Calculated properties

1. IrSi (iridium monosilicide) (space group Pnma), Ni diffusion via vacancies, at an Ir lattice site with a paired Ir vacancy, cell axes ordered b < a < c: DFT (r2SCAN) net atomic charge of Ni from Bader analysis, lowest-energy state -0.18 e, local magnetic moment on Ni in the most stable configuration 0 μB, ground-state relaxation volume -7.5 Å^3, shortest Ni–Si interatomic distance in the most stable configuration 2.34 Å, shortest Ni–Ir interatomic distance in the most stable configuration 2.74 Å
2. first-order saddle point on the gas-phase protolysis pathway from TiI4 + HBr to TiBrI3 + HI, reaction path with spin multiplicity 1: ωB97X-D3(BJ) bond-forming H···I distance 1.82 Å, forming-bond H-I Mayer BO 0.55
3. hydroxylated (0001) surface of wurtzite ZnO with 5.6 bridging OH groups per nm², O atom (in HOZn; bonded to H and Zn, and to Zn of the surface) of the adsorbed product of the step O-ZnEt* + OH → O-Zn(OH)* + Et (earlier: ZnEt2 binds at O-H and loses Et as C2H6), surface coverage 0.92 nm⁻²: HSE06 ΔSCF on r2SCAN+rVV10 geometries (remark: not checked against measurements; the slab has an unscreened polarization field; the product may have lower forms) O 1s CLS relative to O coordinated to 2 H in an isolated H2O molecule -5.10 eV
4. Ge(OH)3-OH + OH⁻ in water (Ge-O bond cleavage), associative attack at 1 molar etchant, with 3 more water molecules included explicitly: LC-ωPBE-D3(BJ)/SMD//B3LYP-D4 (remark: this method missed its lab check) Gibbs free energy barrier at 25 °C (largest rise from the reactants or any preceding minimum) 40.3 kJ mol⁻¹, log₁₀(k_TST/s⁻¹) per bond (25 °C, [etchant] = 1 M) 5.7
5. Ta(CH3)3(NH3)Cl2* → Ta(CH3)3Cl2* + NH3* on the N-terminated ε-TaN(10-11) surface: optB88-vdW//rev-vdW-DF2 (remark: the same calculation in rev-vdW-DF2 missed its lab check) energy barrier for the surface reaction from the adsorbed initial state 0.55 eV
6. amorphous In-Ga-Zn oxide (In:Ga:Zn = 1:3:2), O atom (bonded to 1 In and 2 Ga; 3.49 Å from the defect) at an O vacancy (charge +2; the missing O was bonded to 3 Ga; nearest metals Ga at 1.9 Å, Ga at 2.1 Å, Ga at 2.4 Å, Ga at 3.3 Å and Ga at 3.3 Å): DFT (r2SCAN) (remark: not checked against measurements; a learned potential made the glass; includes a lasting rearrangement of the glass; without the cell's charged background, about 0.2 eV higher per unit of positive charge; with the core hole its sign may differ) ΔEB(O 1s, initial state) with respect to the pristine-film O average -0.28 eV, change in the atom's initial-state O 1s binding energy on introducing the defect -0.33 eV
7. Mo (molybdenum) (space group Im-3m), N_i–N_i defect pair, 108-site cell, pair separation 3.07 Å, 2 common host neighbours, 6 Mo neighbours for each N: PBEsol on rescaled r2SCAN geometries (remark: not checked against measurements; the interaction reaches far, so further shells and periodic images may matter) binding energy (positive for attraction) 0.207 eV
8. amorphous Si3N4 functionalized with NH2 (4.3/nm²) and NH (4.3/nm²), etch step (*N)SiF3 + HCl(g) → *NH + SiClF3(g) (HCl breaking the last Si-N back bond; once the site has reacted with 2 HF), Si site with initial Si-F bond lengths of 1.57, 1.58 and 1.59 Å and Si-N of 1.68 Å, cleavage of the 1.68 Å bond, 1.16 nm² surface cell: transition-state theory on RPBE//r2SCAN+rVV10 (remark: r2SCAN+rVV10 missed its lab check on barriers; a higher saddle may lie on the way; a proton is already shared or passed in the adsorbed state; its edge-sharing tetrahedra may be unusually reactive; one patch of a glass that a learned potential made; one site of one small amorphous model; the reference surface relaxed to a lower form; the surface is metastable, as it has a lower form) log10 of the rate constant in s⁻¹ for reaction from the adsorbed state at 25 °C -39.3, log10 of the rate constant in s⁻¹ for reaction from the adsorbed state at 250 °C -17.0, log10 of the rate constant in s⁻¹ for reaction from the adsorbed state at 600 °C -4.9
9. wurtzite aluminium nitride, (O_{N} + C_{N}) complex, charge +1, spin 1/2, about C1 symmetry, nucleus: Al with 3 N at 1.88 to 1.90 Å and 1 C at 1.95 Å, 1.95 Å from the atom with the most spin: hybrid DFT (HSE06) ²⁷Al quadrupolar coupling constant 3.45 MHz, electric field gradient asymmetry parameter 0.85, net spin within the atom's Voronoi cell 0.006 electrons, s-orbital spin population in the atom's PAW sphere -0.003 electrons, p-orbital spin population in the atom's PAW sphere -0.002 electrons, d-orbital spin population in the atom's PAW sphere 0.004 electrons
10. overall reaction Mo(PF3)6 (g) + 2SiCl4 (g) + 4H2 (g) → MoSi2 (s) + 6PF3 (g) + 8HCl (g): optB88-vdW//rev-vdW-DF2 (remark: this method missed its lab check, putting depositions too far uphill) reaction free energy ΔG(T = 200 °C, pi = 1 bar for each gas) 2.31 eV, reaction free energy ΔG(T = 300 °C, pi = 1 bar for each gas) 1.14 eV, reaction free energy ΔG(T = 400 °C, pi = 1 bar for each gas) 0.00 eV
11. amorphous In-Zn oxide (In:Zn = 1:2), O atom (bonded to 1 In and 3 Zn; 3.76 Å from the defect) at interstitial H (charge -1; as a hydroxyl; nearest metals Zn at 2.3 Å, In at 2.4 Å, Zn at 2.5 Å, Zn at 2.6 Å and In at 3.1 Å): LAK on r2SCAN geometries (remark: such values missed their lab check; a learned potential made the glass; it may ionize in a larger cell; metals trap two of the electrons, and in HSE06 such forms are almost never as stable as charge +1; includes a lasting rearrangement of the glass) nuclear quadrupole coupling constant C_Q of ¹⁷O -2.36 MHz
12. Al3Sc (scandium trialuminide) (space group Pm-3m), L1_2 structure, at 8 GPa hydrostatic pressure, uniaxial tension along [111], other stresses relaxed, stress and strain measured from the pressurized state: DFT (r2SCAN) (remark: not checked against measurements) theoretical tensile strength, taken at the first true-stress peak 24.6 GPa, nominal tensile strain at the stress maximum 27.5 %
13. second intermediate in In–P bond cleavage of In(OH)2(H2O)-PH2 (InP cluster model) by HF in water, 2 further explicit waters, etchant at 1 mol/L, a path on which the metal first binds the new group; at this point: with the bond whole and a new group other than water on the metal: ωB97M-V/SMD//B3LYP-D4 WBI(In–P_leaving) 0.40, central In atomic charge (IAO) 1.50 e, leaving-phosphorus IAO charge 0.18 e, bond order (Wiberg) of the new In–F linkage 0.41
14. *CH3CHOH → *CH2CHOH + *H over Pt(111): harmonic transition-state theory on rev-vdW-DF2 (remark: this method missed its lab check on barriers) lg(k_fwd/s⁻¹) at 200 °C 6.0, lg(k_fwd/s⁻¹) at 300 °C 7.1, lg(k_fwd/s⁻¹) at 400 °C 7.9, log10 of the reverse reaction rate per site in s⁻¹ at unit coverages and 300 °C 5.1
15. Si0.25Ge0.75(001)-2×1 (clean), band of the Si-Si stretch of SiH2 bonded to C and Si (mixed with the motion of the slab's own bonds; one mode per cell) at the reacting site after the step SiH3CH3(g) → SiH2CH3* + H* (at the two atoms of one dimer (bare Si and bare Si)), cell area 2.5 nm²: rev-vdW-DF2 (remark: the product may have lower forms) avg. bond length (stretching bonds) 2.348 Å
16. zincblende gallium monophosphide, (V_{Ga} + O_{P}) complex, charge 0, spin 1, about C3v symmetry, nucleus: Ga with 4 P at 2.34 to 2.37 Å, 2.34 Å from the atom with the most spin, mean of 3 alike: r2SCAN on HSE06 geometries net spin within the atom's Voronoi cell 0.004 electrons
17. amorphous In-Zn-O with In:Zn = 1:1, Zn atom (bonded to 4 O; 3.79 Å from the defect) at interstitial H (charge +1; as a hydroxyl; nearest metals In at 2.4 Å, Zn at 2.4 Å, In at 2.7 Å, Zn at 2.7 Å and In at 2.7 Å): HSE06 on r2SCAN geometries (remark: such values missed their lab check; a learned potential made the glass) ⁶⁷Zn quadrupolar coupling constant C_Q 23.8 MHz
18. Ti72Al18N10 with an amorphous structure, simulated melt quench, clamped nuclei: PBEsol + Kubo-Greenwood (remark: the same calculation in r2SCAN missed its lab check on glasses; one sample is partly crystalline; a learned potential made the glass) zero-temperature resistivity 184 μΩ cm
19. post-reaction adduct of the vapor-phase protonolysis Nb(N(CH3)2)5 + HI → Nb(N(CH3)2)4I + HN(CH3)2, spin multiplicity 1: ωB97X-D3(BJ) Nb–N distance (bond broken in the reaction) 2.47 Å, Mayer bond index of the Nb-N bond that the reaction cleaves 0.30, H–I distance (bond broken in the reaction) 2.70 Å, Mayer bond index of the H-I bond that the reaction cleaves 0.05, Nb–I distance (bond formed in the reaction) 2.91 Å, Mayer bond order of the Nb–I bond formed in the reaction 0.92
20. uncovered VN(100) substrate, recoil ejection of N from the surface, N bonded to 5 V atoms of the slab and 0.09 Å lower than the highest atom, initial velocity along the outward normal, 0.67 nm² supercell, T = 0 K: r2SCAN+rVV10 on r2SCAN geometries (remark: not checked against measurements; r2SCAN probably overstates the slab's magnetism) frozen-geometry removal energy E_rem of neutral N 7.32 eV
21. interstitial O near the interface of amorphous Al2O3 on amorphous In3GaZn2O8, 7.3 Å into the amorphous In3GaZn2O8 from interface 2, bonded to 1 In + 1 O + 1 Zn at charge +2, bonded to 2 In + 2 Zn at charge -2, Fermi level at the VBM of amorphous In3GaZn2O8, against O2 molecules: HISS (remark: one site in one model; not checked against measurements) ΔHf (q = +1) -1.09 eV, ΔHf (q = 0) 0.47 eV, ΔHf (q = -1) 3.03 eV, ΔHf (q = -2) 5.02 eV
22. NiCl2(10-14), reaction Ni(CH3COO)* + Cl* + CH3COOH(g) → Ni(CH3COO)2* + HCl(g) at a top Ni atom (originally bonded to 5 Cl), 1.44 nm² surface cell: ωB97M-V//r2SCAN+rVV10 (remark: not checked against measurements) ligand-uptake reaction energy 0.13 eV
23. gaseous ZrCl4(NCMe), name: (acetonitrile)tetrachlorozirconium: G0W0@ωB97X-D3(BJ)//ωB97X-D3(BJ) (remark: not checked against measurements) negative of the energy of occupied level 13 relative to vacuum, counted from the highest, degenerate levels grouped 23.9 eV, negative of the energy of occupied level 14 relative to vacuum, counted from the highest, degenerate levels grouped 26.4 eV, negative of the energy of occupied level 15 relative to vacuum, counted from the highest, degenerate levels grouped 30.4 eV, negative of the energy of occupied level 16 relative to vacuum, counted from the highest, degenerate levels grouped 38.3 eV
24. surface reaction Al(dmap)Cl2* -> AlCl2* + dmap* over the Al-terminated (100) surface of NiAl, dmap: 1-dimethylamino-2-propoxide: optB88-vdW//rev-vdW-DF2 (remark: this method puts whole depositions too far uphill) ΔE of reaction with adsorbates at infinite separation 0.23 eV
25. HfO2/SiO2/Si0.75Ge0.25(001) (channel strained to Si), O atom (bonded to 2 Si at 1.61 to 1.63 Å with an angle of 148°; 2.1 Å from the defect's centre; at the Si0.75Ge0.25/SiO2 interface at the channel's lower face) at a Si dangling bond (backed by two Ge and one O) with added Cl (charge 0; 0.5 Å into the amorphous SiO2 from the Si0.75Ge0.25/SiO2 interface at the channel's lower face) in a stack: HSE06 ΔSCF (remark: atoms' shifts narrowly missed their lab check; one small model of the interface; the alloy is an ordered stand-in) O 1s core-level shift relative to the same atom in the defect-free structure 0.08 eV
26. AbC AcB-stacked HfSSe on HfS2, with HfSSe ordered Se-Hf-S from the bottom, bottom-up stacking notation, uppercase anions, strained into a commensurate 1×1 cell: rev-vdW-DF2 with spin-orbit coupling (remark: not checked against measurements) vacuum-aligned VBM at Γ (upper-side vacuum) -5.694 eV, contribution of layer 1 from the bottom to the valence band maximum 0.00 %, contribution of layer 2 from the bottom to the valence band maximum 100 %, EC(M) − E_vac,top -5.264 eV, CBM weight on layer 1 from the bottom 98 %, CBM weight on layer 2 from the bottom 2 %
27. amorphous Ga-Zn-O with Ga:Zn = 1:1, O atom (of a hydroxyl; neighbours Ga at 1.88 Å (which has 4 O), Ga at 1.90 Å (4 O); H at 1.003 Å; 1.0 Å from the defect) at interstitial H (charge +1; as a hydroxyl; nearest metals Ga at 2.4 Å, Ga at 2.5 Å, Zn at 2.8 Å, Zn at 2.8 Å and Ga at 3.0 Å): HSE06 on r2SCAN geometries (remark: such values missed their lab check; a learned potential made the glass) nuclear quadrupole coupling constant C_Q of ¹⁷O 7.57 MHz, quadrupolar asymmetry parameter ηQ 0.33
28. P substituting for Si at the coincidence interface of Pnma NiSi(010) with two sheets of graphene, substituting on the most compressed Si site, one solute atom per 1.13 nm², matched at 4:21 surface cells, rotated by 12.6°, graphene strained by 2.4% and 1%: r2SCAN+rVV10 (remark: not checked against measurements; an idealized interface, with no sites tried inside the graphene) solute segregation energy, referenced to a substitutional site in bulk NiSi (negative values favour segregation) -0.08 eV
29. bare rutile SnO2(110), ordered monolayer of the thiol C12H10S (R-SH → RS* + H*, R = biphenyl-4-yl, H* on a surface anion), 4.66 molecules per nm², 2 per cell: rev-vdW-DF2 (remark: this kind of calculation missed its lab check; sensitive to the slab's thickness; such tilts were far too large) mean chain tilt from the substrate normal 20.5 degrees
30. the reaction Ni(CH2CHCH2)Cp(g) + 21/2 O2(g) → Ni(s) + 8 CO2(g) + 5 H2O(g): ωB97M(2) with measured sublimation enthalpies (remark: the same calculation in ωB97M-V missed its lab check) enthalpy change of the reaction at 298 K -45.51 eV
31. phosphorus on the indium site near the Al2O3/InP(001) interface (In-terminated InP), 0.9 Å deep in InP, measured from interface 1 (upper cation-terminated (001) face of InP against Al2O3), 2 O + 2 P neighbours: HISS (remark: one site in one model; includes a wider rearrangement of the stack; the same calculation in HSE06 missed its lab check) defect transition level (+2/0) above EV of InP 1.30 eV
32. IrO2 (iridium(IV) oxide) (space group P42/mnm), rutile structure, shear on the (001) plane in the [010] direction, remaining stresses relaxed to zero: RPBE (remark: not checked against measurements; the crystal gives way abruptly) shear strain (engineering) at peak stress 37.6 %